Computed values

HSE06 on r²SCAN geometries gives an In atom (bonded to 5 O and 1 H; to 5 O without the defect; 2.10 Å from the defect) at interstitial H (charge -1; as H on metal; nearest metals Zn at 1.7 Å, In at 2.1 Å, Zn at 2.9 Å, Ga at 3.0 Å and In at 3.2 Å) in InGaZnO4 with an amorphous structure (remark: such values missed their lab check, which had only other elements; a learned potential made the glass; usually not the lowest form at this charge; includes a lasting rearrangement of the glass; the sign means little, as η is near 1) a quadrupole coupling C_Q of ¹¹⁵In of -173 MHz.